Ba2Au3InGa4 (P-4m2), neutral Au vacancy (5-fold site), 30-atom cell, from the pure elements
functional: optPBE-vdW
remark: doubtful: it includes the strain energy of another functional's geometry
defect formation energy: 1.65 eV

Rh3InPbS2 (R-3m), neutral S vacancy, 28-atom cell, from the pure elements
functional: r2SCAN
defect formation energy: 2.78 eV

Cr3TaS8 (R-3m), neutral S vacancy (V_S) (next to 3 Cr), 24 atoms per supercell, pure elements as reference
functional: SevenNet-0 (machine-learned potential)
defect formation energy: 0.75 eV

Y4AsP2 (P2_1/m), neutral P vacancy (V_P), 28 atoms per supercell, pure elements as reference
functional: PET-MAD-S 1.6 (machine-learned potential)
defect formation energy: 3.96 eV

V2SiN2S2 (P-6m2), neutral Si-on-S antisite defect (Si_S), 28 atoms per supercell, pure elements as reference
functional: PBEsol
remark: doubtful
defect formation energy: 2.99 eV

ZrCaLi2As4 (P4mm), neutral Zr vacancy (V_Zr), 32 atoms per supercell, pure elements as reference
functional: PBEsol
defect formation energy: 5.09 eV

Al6CuRu3 (Amm2), neutral Al vacancy (V_Al) (site 3 of 6), 30 atoms per supercell, pure elements as reference
functional: MACE-MPA-0 (machine-learned potential)
defect formation energy: 2.21 eV

Pb8S5Se3 (P-1), neutral Se-on-Pb antisite (site 4 of 4), 32-atom cell, from the pure elements
functional: r2SCAN
defect formation energy: 2.53 eV

double perovskite Ba2UZnO6, neutral U antisite on the Zn site, 40-atom cell, μ_i = μ_i(pure element)
functional: PBEsol
defect formation energy: -3.93 eV

MnFe5Co2 (I4/mmm), neutral B interstitial, 32-atom cell, from the pure elements
functional: PET-OMat-S (machine-learned potential)
defect formation energy: 1.07 eV

Al6RhIr3 (P3m1), neutral Rh-on-Al antisite defect (Rh_Al) (site 5 of 6), 30 atoms per supercell, pure elements as reference
functional: r2SCAN
defect formation energy: 2.33 eV

ReTe2 (rhenium ditelluride), neutral Te vacancy (V_Te) (site 3 of 4) in a sheet, supercell of 36 atoms, under tellurium-rich conditions
functional: LDA
remark: doubtful: it includes the strain energy of another functional's geometry
defect formation energy: 2.82 eV